Simulation summary

1. TaTi$_3$Si$_3$Ge [Pm, no. 6]: PET-OMat-S (machine-learned potential) shear modulus (Hill average) 89.28 GPa, Young's modulus (Hill average) 224.4 GPa